DFT results

Task: estimate the MACE-MPA-0+D3(BJ) (machine-learned potential) result for ordered Mg0.25Hg0.75O (space group Pm, #6) (pressure: 2 GPa).
Answer: cell volume per atom 15.9 Å3/atom

Q: What does r2SCAN give for InBPAs (space group Pmm2)?
A: The cell volume per atom is 19.0 Å3/atom.